Simulation summary

Crystal & Symmetry & Case & Theory & Result \\
\hline
RaBa & Cmcm & - & r2SCAN meta-GGA & mass per unit volume 4.29 g/cm³; cohesion energy 1.70 eV/atom; DOS at the Fermi level 1.539 per eV per atom \\
rhombohedral Y₇ScO₁₂ & No. 148 & - & HSE06 hybrid DFT & magnetic moment 0.00 μ_B/atom \\
triclinic Be₆Al₆C₃Se₅S₄ & No. 1 & - & r2SCAN meta-GGA & magnetic moment 0.00 μ_B/atom \\
hexagonal V₂SiAs & No. 187 & - & GGA-PBEsol & magnetic moment 0.00 μ_B/atom \\
rhombohedral Sc₂ZrTiN₄ & No. 166 & - & r2SCAN meta-GGA & calculated VBM–CBM gap 0.00 eV \\
hexagonal ScMgB₄ & No. 191 & - & r2SCAN meta-GGA & 300 K resistivity of 8-nm-wide square nanowires calculated with the r²SCAN functional 24.7 μΩ cm \\
monoclinic Sr₂La₂MgO₄(O₂)₂ & No. 15 & - & HSE06 hybrid DFT & calculated VBM–CBM gap 4.37 eV \\
tetragonal Al₂GeSe & No. 122 & temperature: 300 & Boltzmann equation in PET-MAD, on a structure that the potential relaxed and DFT didn't & average lattice thermal conductivity at room temperature from the Boltzmann transport equation with a machine-learned potential 24.21 W m⁻¹ K⁻¹; largest principal value of the lattice thermal conductivity tensor at room temperature (machine learning interatomic potential, phonon BTE) 24.29 W m⁻¹ K⁻¹; MLIP-BTE phonon thermal conductivity at room temperature, minimised over all directions 24.05 W m⁻¹ K⁻¹; κL,max/κL,min at room temperature (MLIP, BTE) 1.01; isotropic average of κl at room temperature in the absence of isotopic disorder (MLFF-based Boltzmann transport calculation) 25.62 W m⁻¹ K⁻¹; average phonon linewidth-to-frequency ratio at room temperature from the Boltzmann transport equation with a machine-learned interatomic potential 0.80 % \\
Sc2Rh4O9 & P-3c1 & - & r2SCAN meta-GGA & magnetic moment 0.00 μ_B/atom \\
triclinic Ti₈Ta₅N₁₅ & No. 2 & - & r2SCAN meta-GGA & magnetic moment 0.00 μ_B/atom \\
monoclinic Ga₃Ge₂As₂ & No. 8 & - & GGA-PBEsol & magnetic moment 0.00 μ_B/atom \\
orthorhombic Mn₂PtO₆ & No. 58 & - & r2SCAN+U & maximum on-site magnetic moment 2.54 μ_B; saturation magnetic polarisation Js 0.00 T; energy of the lowest non-ferromagnetic order relative to the ferromagnetic state -25 meV per magnetic atom \\